Computed values

rev-vdW-DF2//r²SCAN+rVV10 run on otherwise hydrogen-terminated Si(001) 2x1 surface, reaction Cl* + H* → HCl(g) (recombinative desorption; both atoms leave one Si atom) with both atoms from the first of two neighbouring top atoms that aren't dimerised (SiH-Cl and SiH-H), 2.36 nm² surface cell (remark: r2SCAN+rVV10 missed its lab check on barriers) finished: activation energy = 2.43 eV, reverse barrier from the adsorbed products = 0.46 eV
RPBE//r²SCAN+rVV10 run on otherwise clean Si(001)-2×1, with its top layer of Ge, reaction SiH2* → Si* + H2(g) (elimination from an adsorbed fragment; the group's H leaves with one of its own H atoms) bridging the two atoms of one dimer (Ge and Ge), 2.36 nm² cell (remark: not checked against measurements; a higher saddle may lie on the way) finished: activation energy = 1.68 eV, reverse barrier from the adsorbed products = 0.50 eV
rev-vdW-DF2//r²SCAN+rVV10 run on 2×1 reconstruction of the clean Si(001) surface, reaction SiH4(g) → SiH3* + H* (dissociative adsorption; SiH3 goes to the C atom and H to the Si atom) at the two atoms of one dimer (bare Si and bare C), 2.36 nm² surface cell (remark: r2SCAN+rVV10 missed its lab check on barriers) finished: activation energy from the adsorbed state = 0.11 eV, apparent barrier referenced to separated reactants = -0.14 eV, reverse activation barrier Ea(rev) = 1.91 eV, maximum uphill energy along the reaction pathway, from any state to any later one = 0.11 eV
optB88-vdW//r²SCAN+rVV10 run on TiN(100) (clean surface), reaction EtSH → SEt* + H* (by S-H scission, with the H going to the surface's N; EtSH = ethanethiol), 1.16 nm² supercell (remark: r2SCAN+rVV10 missed its lab check on barriers) finished: activation barrier from the adsorbed state = 0.35 eV, transition-state energy referenced to the reactants at infinite separation = -0.49 eV
rev-vdW-DF2//r²SCAN+rVV10 run on InP (001) (clean, 2x4 mixed-dimer reconstruction), reaction AsH2C(CH3)3(g) → AsHC(CH3)3* + H* (dissociative adsorption; AsHC(CH3)3 goes to the In atom and H to the P atom) at the two atoms of one dimer (bare In and bare P), 2.77 nm² surface cell (remark: r2SCAN+rVV10 missed its lab check on barriers) finished: activation energy from the adsorbed state = 0.96 eV, apparent barrier referenced to separated reactants = 0.22 eV, reverse activation barrier Ea(rev) = 1.21 eV, maximum uphill energy along the reaction pathway, from any state to any later one = 0.96 eV
ωB97M-V//r²SCAN+rVV10 run on a-SiO2 surface, OH coverage 4.1 nm⁻², etch step (*O)3Si(OH) + HCl(g) → (*O)3SiCl + H2O(g) (HCl replacing OH), at one SiO₄ unit with initial-state Si–O distances of 1.60, 1.63, 1.64 and 1.64 Å, lateral cell area 1.45 nm² (remark: r2SCAN+rVV10 missed its lab check on barriers; one patch of a glass that a learned potential made; one site of one small amorphous model; the surface is metastable, as it has a lower form) finished: activation energy from the adsorbed state = 1.15 eV, energy of the TS referenced to the separated reactants = 0.82 eV, reverse barrier from the adsorbed products = 0.78 eV
r²SCAN+rVV10 run on pristine monoclinic HfO2(-111), etch step Br2(g) → Br (on 1 Hf and 1 O) + Br (on 2 Hf) (Br2 breaking its Br-Br bond), 1.31 nm² surface cell (remark: not checked against measurements; no saddle was found; the barrier from the intact adsorbed state is unknown) finished: barrier height measured from the initial state of the reaction path = 0.00 eV
RPBE//r²SCAN+rVV10 run on clean Pt(111) surface, reaction Mo(cht)(CO)3 → C10H7MoO3* + H* (by C-H scission; Mo(cht)(CO)3 = tricarbonyl(cycloheptatriene)molybdenum), 1.07 nm² supercell (remark: r2SCAN+rVV10 missed its lab check on barriers; a lower, reacted state exists; crowded by its periodic images; its electronic state is in doubt; the adsorbed molecule has a nearly broken bond) finished: activation barrier from the adsorbed state = 1.24 eV
rev-vdW-DF2//r²SCAN+rVV10 run on NH2- and H-covered AlN(10-10), each outermost Al bearing one NH2 and each outermost N one H, reaction N-H* + SiMe3(NMe2) → N-SiMe3* + HNMe2 (first ligand exchange), 0.93 nm² surface cell (remark: r2SCAN+rVV10 missed its lab check on barriers) finished: activation energy from the adsorbed state = 1.81 eV, apparent barrier referenced to separated reactants = 1.31 eV, reverse barrier from the adsorbed products = 1.81 eV, Ea,overall incl. desorption (largest energy increase from any state to a later one) = 1.81 eV
HSE06-D3(BJ)//r²SCAN+rVV10 with a ωB97M-V cluster correction run on β-Si3N4(0001) with 6.0 NH2 and 6.0 NH per nm², etch step (*N)2(*NH)GeF + HF(g) + H2O(g) → (*N)2GeF2···*NH2 + H2O(g) (HF adding across the Ge-N back bond (to *NH), with H2O as the proton's relay; Ge in place of the reacting Si atom), 1.50 nm² cell (remark: r2SCAN+rVV10 missed its lab check on barriers) finished: activation energy from the adsorbed state = 1.29 eV, ΔE‡ measured from the separated reactants = 0.16 eV, reverse barrier from the adsorbed products = 0.78 eV, effective activation energy Ea,eff (largest rise from any state to any subsequent state, desorption included) = 1.29 eV
r²SCAN+rVV10 run on amorphous ZrSiO4, reaction Si-O + H2O → Si-OH + H-O of one molecule with one Si-O bond, at one 1.67 Å bond picked for a low transition state, with the attacked Si bonded to 4 O, and the leaving O to 1 Si and 2 Zr at angles of 98° and 105° to the bond (remark: barely checked against measurements; a learned potential made the glass; other bonds change too; probably about 0.2 eV too low, to judge by coupled cluster on molecules; the search is unsure in glasses with a metal; includes the molecule's move from another atom, where it may react more easily) finished: ETS − E(lowest state of the molecule beside the bond) = 0.72 eV
r²SCAN+rVV10 run on amorphous Al2O3 surface bearing 7.2 OH groups per nm², reaction O-H* + PH3 → O-PH2* + H2, 1.11 nm² supercell (remark: this method missed its lab check on barriers; includes a surface proton's move; one patch of a glass that a learned potential made; other bonds change too; the slab has a lower form) finished: activation barrier from the adsorbed state = 2.38 eV
RPBE//r²SCAN+rVV10 run on clean Mo(110) surface, reaction C4H4N* + H2 → pyrrole + H* at a full inhibitor layer of pyrrole (bound by pyrrole → C4H4N* + ½ H2; 4.6 per nm²), 1.54 nm² supercell (remark: r2SCAN+rVV10 missed its lab check on layers' densities and losses; a higher saddle may lie on the way) finished: activation barrier from the adsorbed state = 0.61 eV, transition-state energy referenced to the reactants at infinite separation = 0.66 eV, greatest barrier out of a local minimum on the reaction path = 1.21 eV
ωB97M-V//r²SCAN+rVV10 run on (100)-oriented β-ZrF4 surface, ligand transfer F* + SiCl2(CH3)2 → Cl* + SiFCl(CH3)2, which hands Cl to a top Zr atom (originally bonded to 6 F), 1.54 nm² surface cell (remark: r2SCAN+rVV10 missed its lab check on barriers) finished: activation energy from the adsorbed state = 1.07 eV, energy of the TS referenced to the separated reactants = 0.15 eV, reverse barrier from the adsorbed products = 1.06 eV, Ea,overall (largest rise from any state to a later one, incl. desorption) = 1.07 eV
RPBE//r²SCAN+rVV10 run on Ge(111) surface with Cl termination, reaction SiH3(g) + Cl* → SiH3Cl(g) (abstraction by a radical) at a surface Ge atom, 1.25 nm² surface cell (remark: r2SCAN+rVV10 missed its lab check on barriers) finished: activation energy from the adsorbed state = 0.08 eV, apparent barrier referenced to separated reactants = 0.15 eV
rev-vdW-DF2//r²SCAN+rVV10 run on clean Ru(0001) surface, reaction CHO2* → CHO* + O* at a full inhibitor layer of HCOOH (bound by HCOOH → CHO2* + ½ H2; 7.6 per nm²), 1.57 nm² supercell (remark: r2SCAN+rVV10 missed its lab check on layers' densities and losses; a higher saddle may lie on the way) finished: activation barrier = 1.92 eV
HSE06-D3(BJ)//r²SCAN+rVV10 run on amorphous TiO2 surface bearing 4.1 OH groups per nm², reaction O-H* + Mo(NtBu)2(NMe2)2 → O-Mo(NtBu)2(NMe2)* + HNMe2 (Mo(NtBu)2(NMe2)2 = bis(tert-butylimido)bis(dimethylamido)molybdenum), 1.46 nm² supercell (remark: r2SCAN+rVV10 missed its lab check on barriers; a lower path may exist; one patch of a glass that a learned potential made) finished: activation barrier from the adsorbed state = 0.21 eV, transition-state energy referenced to the reactants at infinite separation = -1.61 eV
HSE06-D3(BJ)//r²SCAN+rVV10 run on m-ZrO2(-111) hydroxylated with 4.5 bridging OH nm⁻², reaction C3H9OSi* + H2 → C3H10OSi + H* at a full inhibitor layer of (dimethylamino)trimethylsilane (bound by SiMe3(NMe2) + H* → SiC3H9* + C2H7N; 3.0 per nm²), 1.33 nm² supercell (remark: r2SCAN+rVV10 missed its lab check on layers' densities and losses; a higher saddle may lie on the way; a lower path may exist) finished: activation barrier from the adsorbed state = 1.15 eV, transition-state energy referenced to the reactants at infinite separation = 1.09 eV